{"formula": "Pb7STe6", "sg": "R-3m, rhombohedral", "case": "4 GPa", "xc": "r2SCAN", "relative volume variation [%]": -7.395}